| Compound | Symmetry | System | Functional | Remark | ε_eng at peak tensile stress [%] |
|---|---|---|---|---|---|
| Pd2Si | #189 | Fe2P-type, uniaxial tension along [2-1-10], other stress components relaxed | RPBE | not checked against measurements | 13.8 |
| InN | #186 | wurtzite, uniaxial tension along [0001], all other stress components relaxed | RPBE | not checked against measurements | 14.2 |